Simulation summary

formula & symmetry & theory & remark & result \\
\hline
MnVSe3F & C2/m & r²SCAN+rVV10 & - & formation energy -1.32 eV/atom \\
ZnMnF₄ & No. 109 & a study of an altermagnet's splitting in HSE06 (with r²SCAN+U's k-mesh correction) & from a coarse k-mesh & mean altermagnetic splitting in HSE06 0.064 eV \\
AsTeO₄Br & No. 11 & r²SCAN+rVV10 & - & density 4.76 g/cm³; energy above competing phases 26 meV/atom; cohesive energy 3.68 eV/atom \\
Fe₂Se₃ & No. 36 & DFT (r2SCAN) & - & magnetic moment 0.00 μB/atom \\